Computed values

[PBE] Ag4NbSc2Ta (space group Pmm2) (remark: doubtful: it includes the strain energy of another functional's geometry): enthalpy of formation = 0.15 eV atom⁻¹
[PBE] Ca3HfO9Zr2 (space group Cmmm): cell volume per atom = 14.1 Å³ per atom